revTPSS run on WMoSe4 [Pmma], sheet, 2 layers finished: electron affinity (EA) = 3.9 eV
LDA run on Sb2STe2 [R3m], ultrathin sheet, 2 ML (remark: doubtful) finished: electron affinity (EA) = 4.2 eV
r2SCAN+D3(BJ) run on La2GeBr2 [R-3m], ultrathin sheet, 2 ML finished: electron affinity (EA) = 4.2 eV
PBE+D3(BJ) run on GaP(110), film thickness 7.7 Å finished: electron affinity (EA) = 4.1 eV; vs measured: electron affinity = 3.45 eV (single crystal, (110) face, cleaved surface, approximate preliminary value, photoemission)
r2SCAN+D3(BJ) run on Bi2S3 [R-3m], ultrathin sheet, 2 ML finished: electron affinity (EA) = 5.2 eV
PBE+D3(BJ) run on BiSbSe2Te [R3m], sheet, 2 layers finished: electron affinity (EA) = 4.7 eV
PBE+D3(BJ) run on In2BiSbTe6 [Cm], ultrathin sheet, 1L (remark: doubtful) finished: electron affinity (EA) = 5.0 eV
PBEsol run on CdS, slab model of the (110) surface, ca. 10 Å thick, outermost sulfur exchanged for selenium finished: electron affinity (EA) = 4.3 eV
WC run on Al2GaP3(11-20) [P3m1], film thickness 9.7 Å finished: electron affinity (EA) = 4.7 eV
PBE run on SnGe [F-43m], (110) surface, 6.5 Å film, hydrogen-capped finished: electron affinity (EA) = 3.7 eV
PBEsol+D3 run on Sb2Ge3O9, Si at the Ge position in a sheet, 1 of 6 replaced finished: electron affinity (EA) = 2.0 eV
PBE0@PBE run on GeSi5(010) [Imm2], hydrogen-terminated film, 11.6 Å thick finished: electron affinity (EA) = 3.1 eV